{"compound": "Zn-Ir-Sn compound ZnIr₂Sn₂", "space_group": "P3̄m1", "method": "PBEsol", "density of states within about 0.2 eV of the Fermi energy [states/eV per atom]": 0.409, "Voigt–Reuss–Hill shear modulus [GPa]": 55.76, "Hill Young's modulus E_H [GPa]": 149.8, "elastic tensor component C11 [GPa]": 217.0, "elastic tensor component C12 [GPa]": 127.4, "elastic tensor component C13 [GPa]": 119.5}
{"compound": "Zr₄N (zirconium nitride)", "space_group": "Cmmm", "method": "HSE06", "remark": "without LO-TO splitting", "ω_max(Γ) [cm-1]": 528}
{"compound": "BaRhGe₃ (barium rhodium germanide)", "space_group": "I4mm", "method": "MACE-MPA-0 (machine-learned potential)", "atomic volume [Å³/atom]": 21.9}
{"compound": "Ba-Y-In compound BaYIn₂", "space_group": "P4/mmm", "method": "HSE06", "density of states within about 0.2 eV of the Fermi energy [states/eV per atom]": 0.543, "⟨v_F⟩ [10⁵ m/s]": 5.519, "Voigt–Reuss–Hill shear modulus [GPa]": 21.22, "Hill Young's modulus E_H [GPa]": 53.65, "elastic tensor component C11 [GPa]": 48.20, "elastic tensor component C12 [GPa]": 34.65}